DFT results

According to GGA-PBEsol, orthorhombic Ga4AlN3As2 in Imm2 has an energy of formation of -0.41 eV/atom.
At the MS-PBEl level, A15 V3Si in Pm-3n shows a density of states within about 0.2 eV of the Fermi level of 1.498 states/eV per atom.
According to GGA-PBEsol, tetragonal WRuCo2 in P4/mmm has a density of 13.77 g/cm³, a mean distance to the nearest neighbour of 2.573 Å, a lattice constant a of 3.638 Å, a lattice constant c of 3.669 Å and a mean distance from the W site to its 12 nearest neighbours of 2.580 Å.
According to r²SCAN, cubic Cd3ZnS4 in P-43m has a mean lattice thermal conductivity at 300 K of 10.35 W/(m K) and a mean lattice thermal conductivity at 300 K with a single isotope of each element of 10.95 W/(m K).
At the GGA-PBEsol level, rhombohedral HfZrVN2 in R3m shows a density of states within about 0.2 eV of the Fermi level of 0.458 states/eV per atom, a shear modulus (Hill average) of 129.6 GPa, a Young's modulus (Hill average) of 327.2 GPa, an elastic constant C11 of 424.5 GPa, an elastic constant C12 of 110.6 GPa and an elastic constant C13 of 147.2 GPa.
At the PBEsol+SOC level, triclinic Co3V2O8 in P-1 shows a largest spin moment on one atom of 2.566 μB and a largest orbital moment on one atom, in size of 0.197 μB.
According to PET-OMat-S (machine-learned potential), tetragonal Zr2HfGa5 in I4mm (remark: without LO-TO splitting) has a top optical phonon of 241 cm-1.
According to PET-OMAD-S (machine-learned potential), orthorhombic Cs2AgAs in Cmcm has an energy of formation of -0.36 eV/atom.